Compound & Symmetry & Case & Method & Result \\
\hline
ScZn2Sb & I4/mmm & - & HISS & theoretical energy gap 0.0 eV \\
Y2ZrP3 & I4/mmm & -0.5% biaxial strain in the (001) plane & HSE06 & theoretical energy gap 0.0 eV \\
La$_{3}$CuN & P4/mmm, no. 123 & - & WC & theoretical energy gap 0.0 eV \\
V$_{4}$GaPb & P4/mmm, no. 123 & - & PBEsol & ΔH$_{f}$ 0.0 eV/atom \\